CuHfSiAs(100) surface (space group P4/nmm, #129), 5.4 Å film by r2SCAN meta-GGA → E_vac − EF 4.74 eV
MgNbCo2, (110) film, about 11 Å thick, with In for the outermost Mg by DFT-LDA → E_vac − EF 4.61 eV
cobalt phosphosulfide(110) surface (space group P2₁/c, #14), 11.3 Å film by DFT-LDA → E_vac − EF 5.18 eV
calcium yttrium telluride CaY₂Te₃, film, in (010) orientation,, about 9 Å thick by HSEsol → E_vac − EF 2.70 eV
niobium molybdenum sulfide NbMo₃S₈, neutral Mo vacancy (VMo) (site 3 of 3) in a sheet, 36-atom cell by rMS-RPBEl → E_vac − EF 5.78 eV
La-Au-Zn compound La₈AuZn₂ (space group C2/m, #12), (110) facet, 10.0 Å film by PBEsol+D3(BJ) → E_vac − EF 2.87 eV
Mg-Y compound Mg₃Y₂ (space group P4/mmm, #123), (110) facet, 7.9 Å film by r2SCAN meta-GGA → E_vac − EF 3.66 eV
Sc-Co compound Sc₅Co₂ (space group C2/c, #15), (001) facet, 15.8 Å film by r2SCAN+rVV10 → E_vac − EF 3.44 eV